First-principles data

[HSE06+SOC] monoclinic Ba₃F₁₆Mg₄Sr (space group Cm, monoclinic), free holes (remark: The holes are so heavy that they may hop rather than move in bands, which the calculation assumes): Seebeck coefficient at 600 K and a carrier concentration of 1e+18 cm⁻³ = 788 uV/K, Seebeck coefficient at 600 K and a carrier concentration of 1e+19 cm⁻³ = 589 uV/K, Seebeck coefficient at 600 K and a carrier concentration of 1e+20 cm⁻³ = 391 uV/K, Seebeck coefficient at 600 K and a carrier concentration of 1e+21 cm⁻³ = 197 uV/K
[HSE06+SOC] double perovskite Ca₂LuNbO₆, conduction electrons: Seebeck coefficient at 600 K and a carrier concentration of 1e+18 cm⁻³ = -692 uV/K, Seebeck coefficient at 600 K and a carrier concentration of 1e+19 cm⁻³ = -496 uV/K, Seebeck coefficient at 600 K and a carrier concentration of 1e+20 cm⁻³ = -310 uV/K, Seebeck coefficient at 600 K and a carrier concentration of 1e+21 cm⁻³ = -158 uV/K
[HSE06+SOC] monoclinic BiSe₂ (space group C2/m, monoclinic), conduction electrons: Seebeck coefficient at 600 K and a carrier concentration of 1e+18 cm⁻³ = -349 uV/K, Seebeck coefficient at 600 K and a carrier concentration of 1e+19 cm⁻³ = -223 uV/K, Seebeck coefficient at 600 K and a carrier concentration of 1e+20 cm⁻³ = -92 uV/K
[HSE06+SOC] Ba3Te4O11 (space group P-1), electrons: Seebeck coefficient at 600 K and a carrier concentration of 1e+18 cm⁻³ = -668 uV/K, Seebeck coefficient at 600 K and a carrier concentration of 1e+19 cm⁻³ = -469 uV/K, Seebeck coefficient at 600 K and a carrier concentration of 1e+20 cm⁻³ = -271 uV/K, Seebeck coefficient at 600 K and a carrier concentration of 1e+21 cm⁻³ = -65 uV/K
[r2SCAN+SOC] monoclinic Al₄MgO₇ (space group C2/c, monoclinic), conduction electrons: Seebeck coefficient at 600 K and a carrier concentration of 1e+18 cm⁻³ = -469 uV/K, Seebeck coefficient at 600 K and a carrier concentration of 1e+19 cm⁻³ = -274 uV/K, Seebeck coefficient at 600 K and a carrier concentration of 1e+20 cm⁻³ = -107 uV/K
[r2SCAN+SOC] tetragonal Ag₂AlBO₄ (space group I4̄, tetragonal), free holes (remark: The undoped crystal's own electrons and holes change the coefficient by 10 μV/K or more up to 10¹⁸ per cm³ at 900 K, and the second set's often at heavier doping and lower temperature too. Those values hang on the gap, and on giving electrons and holes the same relaxation time. r2SCAN usually makes a gap too narrow. HSE06 gives these bands a gap of 2.44 eV; The holes are so heavy that they may hop rather than move in bands, which the calculation assumes): Seebeck coefficient at 600 K and a carrier concentration of 1e+18 cm⁻³ = 866 uV/K, Seebeck coefficient at 600 K and a carrier concentration of 1e+19 cm⁻³ = 668 uV/K, Seebeck coefficient at 600 K and a carrier concentration of 1e+20 cm⁻³ = 469 uV/K, Seebeck coefficient at 600 K and a carrier concentration of 1e+21 cm⁻³ = 269 uV/K
[r2SCAN+SOC] Nb2SbO7F (space group Cmmm), electrons: Seebeck coefficient at 600 K and a carrier concentration of 1e+18 cm⁻³ = -522 uV/K, Seebeck coefficient at 600 K and a carrier concentration of 1e+19 cm⁻³ = -333 uV/K, Seebeck coefficient at 600 K and a carrier concentration of 1e+20 cm⁻³ = -198 uV/K, Seebeck coefficient at 600 K and a carrier concentration of 1e+21 cm⁻³ = -109 uV/K
[r2SCAN+SOC] double perovskite Ba₂MgO₆U, free holes (remark: The holes are so heavy that they may hop rather than move in bands, which the calculation assumes): Seebeck coefficient at 600 K and a carrier concentration of 1e+18 cm⁻³ = 845 uV/K, Seebeck coefficient at 600 K and a carrier concentration of 1e+19 cm⁻³ = 646 uV/K, Seebeck coefficient at 600 K and a carrier concentration of 1e+20 cm⁻³ = 448 uV/K, Seebeck coefficient at 600 K and a carrier concentration of 1e+21 cm⁻³ = 246 uV/K
[HSE06+SOC] ZnGeSe2 (space group P3m1), holes: Seebeck coefficient at 600 K and a carrier concentration of 1e+18 cm⁻³ = 616 uV/K, Seebeck coefficient at 600 K and a carrier concentration of 1e+19 cm⁻³ = 419 uV/K, Seebeck coefficient at 600 K and a carrier concentration of 1e+20 cm⁻³ = 229 uV/K, Seebeck coefficient at 600 K and a carrier concentration of 1e+21 cm⁻³ = 83 uV/K
[r2SCAN+SOC] monoclinic Hg₂Cr₂O₈·H₂O (space group C2/c, monoclinic), conduction electrons: Seebeck coefficient at 600 K and a carrier concentration of 1e+18 cm⁻³ = -769 uV/K, Seebeck coefficient at 600 K and a carrier concentration of 1e+19 cm⁻³ = -570 uV/K, Seebeck coefficient at 600 K and a carrier concentration of 1e+20 cm⁻³ = -372 uV/K, Seebeck coefficient at 600 K and a carrier concentration of 1e+21 cm⁻³ = -171 uV/K
[r2SCAN+SOC] trigonal As₂O₆Sr (space group P3̄1m, trigonal), free holes (remark: The holes are so heavy that they may hop rather than move in bands, which the calculation assumes): Seebeck coefficient at 600 K and a carrier concentration of 1e+18 cm⁻³ = 886 uV/K, Seebeck coefficient at 600 K and a carrier concentration of 1e+19 cm⁻³ = 688 uV/K, Seebeck coefficient at 600 K and a carrier concentration of 1e+20 cm⁻³ = 489 uV/K, Seebeck coefficient at 600 K and a carrier concentration of 1e+21 cm⁻³ = 290 uV/K
[HSE06+SOC] CaLa2B10O19 (space group C2), electrons (remark: The electrons are so heavy that they may hop rather than move in bands, which the calculation assumes): Seebeck coefficient at 600 K and a carrier concentration of 1e+18 cm⁻³ = -795 uV/K, Seebeck coefficient at 600 K and a carrier concentration of 1e+19 cm⁻³ = -597 uV/K, Seebeck coefficient at 600 K and a carrier concentration of 1e+20 cm⁻³ = -398 uV/K, Seebeck coefficient at 600 K and a carrier concentration of 1e+21 cm⁻³ = -198 uV/K
[r2SCAN+SOC] hexagonal In₂P₂Sr (space group P6₃/mmc, hexagonal), conduction electrons (remark: The undoped crystal's own electrons and holes change the coefficient by 10 μV/K or more up to 10¹⁸ per cm³ at 900 K, and the second set's often at heavier doping and lower temperature too. Those values hang on the gap, and on giving electrons and holes the same relaxation time. r2SCAN usually makes a gap too narrow. HSE06 gives these bands a gap of 1.03 eV): Seebeck coefficient at 600 K and a carrier concentration of 1e+18 cm⁻³ = -482 uV/K, Seebeck coefficient at 600 K and a carrier concentration of 1e+19 cm⁻³ = -322 uV/K, Seebeck coefficient at 600 K and a carrier concentration of 1e+20 cm⁻³ = -226 uV/K, Seebeck coefficient at 600 K and a carrier concentration of 1e+21 cm⁻³ = -98 uV/K
[r2SCAN+SOC] monoclinic Cl₆K₂Sn (space group P2₁/c, monoclinic), free holes: Seebeck coefficient at 600 K and a carrier concentration of 1e+18 cm⁻³ = 799 uV/K, Seebeck coefficient at 600 K and a carrier concentration of 1e+19 cm⁻³ = 600 uV/K, Seebeck coefficient at 600 K and a carrier concentration of 1e+20 cm⁻³ = 402 uV/K, Seebeck coefficient at 600 K and a carrier concentration of 1e+21 cm⁻³ = 206 uV/K
[r2SCAN+SOC] hexagonal CsS₂Tb (space group P6₃/mmc, hexagonal), conduction electrons: Seebeck coefficient at 600 K and a carrier concentration of 1e+18 cm⁻³ = -607 uV/K, Seebeck coefficient at 600 K and a carrier concentration of 1e+19 cm⁻³ = -410 uV/K, Seebeck coefficient at 600 K and a carrier concentration of 1e+20 cm⁻³ = -218 uV/K, Seebeck coefficient at 600 K and a carrier concentration of 1e+21 cm⁻³ = -67 uV/K
[r2SCAN+SOC] hexagonal S₂Zr (space group P6₃mc, hexagonal), conduction electrons (remark: The undoped crystal's own electrons and holes change the coefficient by 10 μV/K or more up to 10¹⁸ per cm³ at 900 K, and the second set's often at heavier doping and lower temperature too. Those values hang on the gap, and on giving electrons and holes the same relaxation time. r2SCAN usually makes a gap too narrow. HSE06 gives these bands a gap of 1.77 eV): Seebeck coefficient at 600 K and a carrier concentration of 1e+18 cm⁻³ = -747 uV/K, Seebeck coefficient at 600 K and a carrier concentration of 1e+19 cm⁻³ = -549 uV/K, Seebeck coefficient at 600 K and a carrier concentration of 1e+20 cm⁻³ = -351 uV/K, Seebeck coefficient at 600 K and a carrier concentration of 1e+21 cm⁻³ = -158 uV/K
[HSE06+SOC] SrPt3Al2 (space group P6/mmm), electrons: Seebeck coefficient at 600 K and a carrier concentration of 1e+18 cm⁻³ = 0 uV/K, Seebeck coefficient at 600 K and a carrier concentration of 1e+19 cm⁻³ = 0 uV/K, Seebeck coefficient at 600 K and a carrier concentration of 1e+20 cm⁻³ = 0 uV/K, Seebeck coefficient at 600 K and a carrier concentration of 1e+21 cm⁻³ = -6 uV/K
[HSE06+SOC] monoclinic C₄H₅AgN₂ (space group P2₁/c, monoclinic), free holes: Seebeck coefficient at 600 K and a carrier concentration of 1e+18 cm⁻³ = 759 uV/K, Seebeck coefficient at 600 K and a carrier concentration of 1e+19 cm⁻³ = 561 uV/K, Seebeck coefficient at 600 K and a carrier concentration of 1e+20 cm⁻³ = 362 uV/K, Seebeck coefficient at 600 K and a carrier concentration of 1e+21 cm⁻³ = 160 uV/K
[r2SCAN+SOC] orthorhombic MgO₆Pt₃ (space group Cmmm, orthorhombic), conduction electrons (remark: The undoped crystal's own electrons and holes change the coefficient by 10 μV/K or more up to 10²⁰ per cm³ at 600 K and up to 10²⁰ at 900 K, and the second set's often at heavier doping and lower temperature too. Those values, of which some even have their sign reversed, hang on the gap, and on giving electrons and holes the same relaxation time. r2SCAN usually makes a gap too narrow. HSE06 gives these bands a gap of 1.21 eV): Seebeck coefficient at 600 K and a carrier concentration of 1e+18 cm⁻³ = 309 uV/K, Seebeck coefficient at 600 K and a carrier concentration of 1e+19 cm⁻³ = 38 uV/K, Seebeck coefficient at 600 K and a carrier concentration of 1e+20 cm⁻³ = -381 uV/K, Seebeck coefficient at 600 K and a carrier concentration of 1e+21 cm⁻³ = -205 uV/K
[HSE06+SOC] orthorhombic AgInTe₂ (space group Pna2₁, orthorhombic), free holes: Seebeck coefficient at 600 K and a carrier concentration of 1e+18 cm⁻³ = 542 uV/K, Seebeck coefficient at 600 K and a carrier concentration of 1e+19 cm⁻³ = 347 uV/K, Seebeck coefficient at 600 K and a carrier concentration of 1e+20 cm⁻³ = 171 uV/K, Seebeck coefficient at 600 K and a carrier concentration of 1e+21 cm⁻³ = 46 uV/K
[r2SCAN+SOC] tetragonal AgF₆V (space group P4₂/mcm, tetragonal), free holes (remark: The undoped crystal's own electrons and holes change the coefficient by 10 μV/K or more up to 10¹⁹ per cm³ at 900 K, and the second set's often at heavier doping and lower temperature too. Those values hang on the gap, and on giving electrons and holes the same relaxation time. r2SCAN usually makes a gap too narrow. HSE06 gives these bands a gap of 2.40 eV; The holes are so heavy that they may hop rather than move in bands, which the calculation assumes): Seebeck coefficient at 600 K and a carrier concentration of 1e+18 cm⁻³ = 813 uV/K, Seebeck coefficient at 600 K and a carrier concentration of 1e+19 cm⁻³ = 615 uV/K, Seebeck coefficient at 600 K and a carrier concentration of 1e+20 cm⁻³ = 417 uV/K, Seebeck coefficient at 600 K and a carrier concentration of 1e+21 cm⁻³ = 219 uV/K
[HSE06+SOC] ZnSnO2 (space group C2/m), holes: Seebeck coefficient at 600 K and a carrier concentration of 1e+18 cm⁻³ = 755 uV/K, Seebeck coefficient at 600 K and a carrier concentration of 1e+19 cm⁻³ = 557 uV/K, Seebeck coefficient at 600 K and a carrier concentration of 1e+20 cm⁻³ = 358 uV/K, Seebeck coefficient at 600 K and a carrier concentration of 1e+21 cm⁻³ = 161 uV/K
[r2SCAN+SOC] cubic CRh₃Sm (space group Pm3̄m, cubic), conduction electrons (remark: The undoped crystal's own electrons and holes change the coefficient by 10 μV/K or more up to 10²¹ per cm³ at 300 K, up to 10²¹ at 600 K and up to 10²¹ at 900 K, and the second set's often at heavier doping and lower temperature too. Those values hang on the overlap, and on giving electrons and holes the same relaxation time. r2SCAN can close a real gap. In the DFT code and without spin-orbit coupling, HSE06 gives these bands no gap): Seebeck coefficient at 600 K and a carrier concentration of 1e+18 cm⁻³ = -12 uV/K, Seebeck coefficient at 600 K and a carrier concentration of 1e+19 cm⁻³ = -13 uV/K, Seebeck coefficient at 600 K and a carrier concentration of 1e+20 cm⁻³ = -13 uV/K, Seebeck coefficient at 600 K and a carrier concentration of 1e+21 cm⁻³ = -16 uV/K
[HSE06+SOC] orthorhombic SSeY (space group Immm, orthorhombic), free holes: Seebeck coefficient at 600 K and a carrier concentration of 1e+18 cm⁻³ = 675 uV/K, Seebeck coefficient at 600 K and a carrier concentration of 1e+19 cm⁻³ = 477 uV/K, Seebeck coefficient at 600 K and a carrier concentration of 1e+20 cm⁻³ = 282 uV/K, Seebeck coefficient at 600 K and a carrier concentration of 1e+21 cm⁻³ = 105 uV/K